Simulation summary

[PBE] HfPtGa [P63/mmc]: net spin moment = 0.0 Bohr magnetons per atom
[r²SCAN] hexagonal AsCaRb [P6₃/mmc]: net spin moment = 0.0 Bohr magnetons per atom
[r2SCANh] cubic H₆La₂Mo [Fm3̄m]: net spin moment = 0.0 Bohr magnetons per atom
[r²SCAN] rhombohedral silver orthophosphate (Ag₃PO₄) [R3m]: E_form = -1.2 eV atom⁻¹ [experiment: Ag3PO4 (cubic, P-43n): formation enthalpy -990 kJ/mol (298 K)]
[r2SCAN+D4] monoclinic As₃O₂PS₄ [P2₁/m]: mass density = 3.05 g/cc, formation energy ΔEcp relative to the most competing phases = 68 meV per atom
[r²SCAN] tetragonal BaN₅Sr₂Ti₂ [I4/mmm]: calculated bandgap = 0.0 eV
[r²SCAN] cubic PdSbTi₆ [Pm3̄]: mean atomic volume = 17 A^3/atom
[TASK] B2O3 [Fdd2]: excess of the minimum direct energy gap over Eg (DFT, TASK functional) = 0.16 eV
[r²SCAN] triclinic Fe₅Li₄MoO₁₀ [P1]: mean atomic volume = 9 A^3/atom
[r2SCAN+rVV10] hexagonal tungsten trifluoride (WF₃) [P6₃/mcm]: net spin moment = 0.0 Bohr magnetons per atom
[r²SCAN] NaCuNb2S4 [P3m1]: calculated bandgap = 0.2 eV
[r2SCAN+U] triclinic Co₃Na₄O₈ [P1] (remark: the magnetic order is undecided): highest magnetic moment on any atom = 2.76 Bohr magnetons, spontaneous magnetization = 0.21 T